First-principles data

binding of CN⁻ to [Fe(CN)3(H2O)3] in water to give [Fe(CN)4(H2O)2]⁻ and H2O, ligand, in any protonation state: cyanide
functional: LC-ωPBE-D3(BJ)/SMD//B3LYP-D4 with no outer waters
remark: the same calculation in ωB97M-V/SMD missed its lab check; the method's mean absolute error on like measurements is 8.8 log units
lg K for complex formation at 25 °C: 16.6

In-Ga-Zn oxide (amorphous, 1:1:2 metal atomic ratio), Ga atom (bonded to 4 O at 1.83 to 1.85 Å), pristine structure from quench run 1
functional: r2SCAN with semicore states
remark: such values missed their lab check; a learned potential made the glass; the sign means little, as η is near 1
⁷¹Ga C_Q: -5.4 MHz

gas-phase dissociative ionization e⁻ + SeH(SiMe3) → Se(SiMe3)⁺ + H + 2 e⁻
functional: r2SCAN-D4//ωB97X-D3(BJ)
remark: not checked against measurements
thermochemical threshold Eth(0 K): 11.62 eV

gas-phase dissociation ZnMe(dmae)⁺ (rearranged) → ZnMe + dmae⁺ (rearranged), dmae: 2-dimethylaminoethoxo
functional: ωB97M-V//ωB97X-D3(BJ)
remark: not checked against measurements
dissociation energy (T = 0 K): 1.37 eV

AlMe3 adsorbed on Si(100)-(2×1), with one NH2 and one H on each dimer, and every NH2 on the same side of the row, molecular adsorption, coverage 0.85 nm⁻²
functional: RPBE-D3//r2SCAN+rVV10
remark: not checked against measurements; counts from the monomer, though the vapour can be largely dimers
energy of adsorption, negative when adsorption is favorable: -1.19 eV

W_6 on clean tetragonal W2N(001) (β-Mo2N structure), unreacted with the surface
functional: PBEsol
remark: the same calculation in r2SCAN+rVV10 missed its lab check; a larger cell may hold a lower, longer shape; rests on an intact structure that is metastable against reacting with the surface; the surface is metastable, as it has a lower form
energy of the heaped or upright form less the flat-lying form: -0.12 eV

amorphous InGaZnO4 with a low mass density of 5.53 g cm⁻³, O atom (bonded to 2 In and 1 Zn at 1.94 to 2.11 Å), pristine structure from quench run 7
functional: r2SCAN
remark: such values missed their lab check; a learned potential made the glass; the sign means little, as η is near 1
¹⁷O quadrupole coupling constant (C_Q): -3.28 MHz
asymmetry parameter of the nuclear quadrupole interaction: 0.93

the reaction CH3NCH2* → CH2NCH2* + H* on Cu(111)
functional: harmonic transition-state theory on r2SCAN+rVV10//rev-vdW-DF2
remark: the same calculation in rev-vdW-DF2 missed its lab check on barriers
log10 k_fwd (s⁻¹) at 200 °C: 3.2
log10 k_fwd (s⁻¹) at 300 °C: 4.7
log10 k_fwd (s⁻¹) at 400 °C: 5.8
log10 kb (s⁻¹ per site, unit coverages) at 300 °C: 7.6
log10 of the reactive sticking coefficient at 300 °C: -3.6

rutile (TiO2), phosphorus incorporated on the titanium sublattice (PTi)
functional: HSE06
remark: this method missed its lab check on levels
ZPL energy for hole capture by the 0 charge state: 2.98 eV
relaxation energy for hole capture in charge state 0: 0.96 eV
mean phonon energy Eph for capture of a hole by the 0 charge state: 77 meV
lower-bound estimate of the Huang–Rhys parameter S for hole trapping in charge state 0: 12.4
classical barrier ΔEb for non-radiative hole capture in the 0 charge state: 1.07 eV
peak photon energy emitted if hole capture by the 0 charge state is radiative: 2.02 eV

free pair of neutral titanium and tungsten atoms, spin treatment: unrestricted, state: lowest found
functional: scalar-relativistic MP2
remark: unlike r2SCAN's
net number of unpaired spins at a separation of 1.5 Å: 0.00

rutile-structured TiO2, (111) thin film with 50% of the strain needed to lattice-match RuO2, C2/m structure, referred to ideal rutile axes a ≤ b
functional: r2SCAN+rVV10
remark: this method missed its lab check; its symmetry isn't settled; r2SCAN+rVV10 missed a lab check of how strain shifts anatase's soft mode; undoped rutile TiO2 comes out much too soft
wavenumber of the soft transverse optical phonon polarised along a: 86 cm^-1
soft-mode wavenumber along b: 86 cm^-1
frequency of the c-polarised soft phonon: 74 cm^-1
ratio of the soft-mode dielectric strength to the ionic permittivity along a: 0.22
ratio of the soft-mode dielectric strength to the ionic permittivity along b: 0.22
soft-mode share of the c-axis lattice permittivity: 0.47

Cu2O(100) with 5.6 bridging OH per nm² (a model of copper's native oxide), reaction Ti(NMe2)4 → Ti(NMe2)3* + NMe2* (with further changes of bonds; Ti(NMe2)4 = tetrakis(dimethylamido)titanium), 1.43 nm² cell, gas at 10 Pa
functional: transition-state theory on rev-vdW-DF2//r2SCAN+rVV10
remark: this method missed its lab check on sticking probabilities; other bonds change too; the product can fall back, so it assumes a further step that takes 1 s; with estimated vibrations
lg(r_net / s⁻¹) per site, competing pathways excluded, T = 150 °C: -3.6
lg(r_net / s⁻¹) per site, competing pathways excluded, T = 250 °C: -3.7
lg(r_net / s⁻¹) per site, competing pathways excluded, T = 350 °C: -4.0
lg(r_net / s⁻¹) per site, competing pathways excluded, T = 450 °C: -5.4

NH2NH* on F-precovered Rh(111), 9.9 F nm⁻², surface cell area 1.01 nm²
functional: rev-vdW-DF2
total net Bader charge summed over the adsorbate atoms: 0.17 e
adsorption-induced work function shift Δφ: -0.89 eV
highest harmonic wavenumber of the adsorbate: 3169 cm^-1

Zn(C2H5)* on Ir(111)
functional: optB88-vdW//rev-vdW-DF2
remark: the same calculation in rev-vdW-DF2 missed its lab check
formation energy w.r.t. Zn(s) + CH4(g) + H2(g): 0.33 eV

CO2 on hydroxylated α-Al2O3(0001) with 15.3 bridging OH per nm², molecular adsorption, coverage 0.73 nm⁻²
functional: r2SCAN+rVV10
remark: not checked against measurements
energy of adsorption, negative when adsorption is favorable: -0.41 eV

otherwise clean Si(001)-2×1 in which the first atom's dimer partner is one Sn atom, reaction H* + H* → H2(g) (recombinative desorption) at neighbouring atoms of two dimers in one row (Si-H and Si-H), 2.36 nm² surface cell
functional: RPBE//r2SCAN+rVV10
remark: not checked against measurements
reaction energy ΔEr to the isolated products: 1.47 eV
energy of reaction to the adsorbed products (desorption not included): 1.50 eV
E_des (product): -0.02 eV

zincblende InAs [F-43m, No. 216], tellurium incorporated on the arsenic sublattice (TeAs), q = +1, defect density 1×10²⁰ cm⁻³, without phonon-carrier scattering
functional: r2SCAN + T-matrix and Boltzmann transport
remark: this method missed its lab check on dopants that give free carriers; the defect's scattering is probably a little low; the host's gap nearly or wholly closes in this functional
thermal conductivity (lattice part, 200 K): 25.8 W/mK
thermal conductivity (lattice part, 400 K): 13.1 W/mK
thermal conductivity (lattice part, 600 K): 8.45 W/mK

In-Ga-Zn oxide (amorphous, 2:1:1 metal atomic ratio), Ga atom (bonded to 4 O at 1.80 to 1.89 Å), pristine structure from quench run 5
functional: r2SCAN with semicore states
remark: such values missed their lab check; a learned potential made the glass
⁷¹Ga C_Q: -11.6 MHz

Hf(NH2)I4(ad) → Hf(HI)(NH)I3(ad) on HfN(100) (Hf/N-terminated)
functional: harmonic transition-state theory on RPBE//rev-vdW-DF2
remark: the program warned about an electronic state
log10 k_fwd (s⁻¹) at 200 °C: -0.7
log10 k_fwd (s⁻¹) at 300 °C: 1.9
log10 k_fwd (s⁻¹) at 400 °C: 3.7
common logarithm of the rate constant of the back reaction in s⁻¹ at 300 °C: 11.9

tetragonal Ta2Si [I4/mcm, No. 140], Ta-rich by 0.2 at.%
functional: r2SCAN + dilute-defect thermodynamics
remark: this method missed its lab check on diffusion in compounds
effective activation energy for Ta-vacancy-mediated diffusion in the basal plane at 300 °C (formation + migration): 6.87 eV
Q2V,eff (⟂ c, 300 °C), E_f,2V + Em,2V: 5.75 eV
in-plane (basal) effective diffusion activation energy for interstitial Ta at 300 °C, sum of formation and migration energies: 7.92 eV

reaction CClBrI2(g) → CBrI2(g) + Cl(g)
functional: CCSD(T)//ωB97X-D3(BJ)
remark: not checked against measurements
D_0: 2.80 eV

second intermediate in the aqueous cleavage of the Si-C bond of Si(OH)3-C≡CH (a cluster model of a low-k film, as made or after a plasma) by F⁻, 3 further explicit waters, etchant at 1 mol/L, associative path; at this point: with the bond broken and a new group on the center
functional: ωB97M-V/SMD//B3LYP-D4
central Si atomic charge (IAO): 1.98 e
IAO charge on the leaving C: -0.53 e
Wiberg bond index (WBI) for the new Si-F bond: 0.60

Cd-doped wurtzite ZnO with Cd on 4.17% of cation sites, fully relaxed, single Zn46Cd2O48 SQS, single domain
functional: r2SCAN
remark: not checked against measurements
piezoelectric tensor element e33: 1.28 C/m2
piezoelectric tensor element e31: -0.64 C/m2
piezoelectric tensor element e15: -0.50 C/m2
e31,f: -1.31 C/m2

the gas-phase oxidative addition Ru(C6H6) + SiH2Cl2 → Ru(SiH2Cl)(C6H6)Cl
functional: collision theory for hard spheres 5 Å across
remark: not checked against measurements; no saddle was found, and the real rate may be far lower; one step's saddle wasn't found in DFT; needs a change of spin, so may be far slower; may be far slower at low pressure
log10 k (upper bound, k in cm³ molecule⁻¹ s⁻¹, singlet path, high-pressure limit, 100 °C): -9.6
log10 k (upper bound, k in cm³ molecule⁻¹ s⁻¹, singlet path, high-pressure limit, 200 °C): -9.5
log10 k (upper bound, k in cm³ molecule⁻¹ s⁻¹, singlet path, high-pressure limit, 300 °C): -9.5
log10 k (upper bound, k in cm³ molecule⁻¹ s⁻¹, singlet path, high-pressure limit, 400 °C): -9.4

pristine W(110) compared with an amorphous Si3N4 surface carrying 4.3 NH2 and 4.3 NH groups per nm², initial uptake of bis(cyclopentadienyl)dihydridomolybdenum after the inhibitor aniline (100 Pa; a full layer wherever it stays), P_prec = 10 Pa
functional: transition-state theory on rev-vdW-DF2//r2SCAN+rVV10 (no better than guessing on published processes)
remark: this method missed its lab check on sticking probabilities; first steps on ideal surfaces, not a film's selectivity; one patch of a glass that a learned potential made; the slab has a lower form; this approach missed its lab check on selectivity; uptake on W(110) may be too high
lg of the substrate-to-substrate uptake rate ratio, W(110) divided by Si3N4, T = 150 °C: 21.3

substitutional fluorine impurity (F_O) in amorphous In-Ga-Zn-O of composition In:Ga:Zn = 1:1:4, O site with Ga–O = 1.82 Å and Zn–O = 1.90, 1.94 Å before defect formation, EF = E_CBM, chemical potentials from ½F2 and ½O2
functional: HISS
remark: a learned potential made the glass; not checked against measurements; one site in one model
E_form, charge state +1: -0.10 eV
E_form, charge state -1: 0.10 eV

reaction TiCpCl2* → TiCpCl* + Cl* on N/Ti-terminated TiN(100)
functional: r2SCAN+rVV10//rev-vdW-DF2
remark: the same calculation in rev-vdW-DF2 missed its lab check
activation barrier relative to the adsorbed reactant: 0.68 eV

β-Si3N4 [P6_3/m, No. 176], vacant nitrogen site (VN), N site, CN = 3 (Si), d_avg = 1.74 Å, M = 1 μB (q = -2), 0 μB (q = -3)
functional: DD-r2SCAN
(2−/3−) thermodynamic transition level above the valence band edge: 6.13 eV
(2−/3−) thermodynamic transition level below the conduction band edge: 0.83 eV

epsilon-ZrH2 [I4/mmm, No. 139], relaxed using the r2SCAN functional
functional: r2SCAN with spin–orbit coupling + Boltzmann transport with a constant relaxation time
remark: the same calculation in r2SCAN missed its lab check on Hall coefficients for a constant mean free path
ordinary RH (B ∥ a, B → 0, 295 K): -4.65 ×10⁻¹⁰ m³/C
ordinary Hall coefficient R0 in the low-field limit (T = 295 K, H ∥ c, negative for electrons): -12.7 ×10⁻¹⁰ m³/C
orientationally averaged weak-field ordinary Hall coefficient at 295 K: -7.33 ×10⁻¹⁰ m³/C

noncentrosymmetric orthorhombic Pca2₁ polymorph of Hf0.5Zr0.5O2, (011) film, +2% epitaxial strain, one Hf16Zr16O64 SQS supercell
functional: r2SCAN+rVV10
remark: not checked against measurements
a-axis lattice constant: 5.355 Å
cell length b: 5.046 Å
c lattice parameter: 5.083 Å

clean Ru(0001), Si atom (bonded to 3 Ru of the surface) of reacted SiH2I2 (split into Si (on Ru), 2 × H (on Ru) and 2 × I (on Ru)), surface coverage 0.99 nm⁻²
functional: RPBE ΔSCF on r2SCAN+rVV10 geometries
remark: its lab check passed, but had no case like this; other products may be lower
binding energy of the Si 2p3/2 photoemission line (zero at the Fermi level, calibrated using one measured line): 98.54 eV

tetragonal (P42/nmc) ZrO2 with Ce on 6.25% of the cation sites, with the dopants filling adjacent cation planes in turn, normal to the polar phase's b axis, stress-free, Zr30Ce2O64 cell
functional: PBEsol
remark: the same calculation in r2SCAN+rVV10 missed its lab check
mean static k value at fixed strain: 50.0
minimum principal static dielectric constant (clamped, constant strain): 21.1
median principal value of the static relative permittivity tensor, constant strain: 63.5
ε_max^S (static, largest principal value): 65.3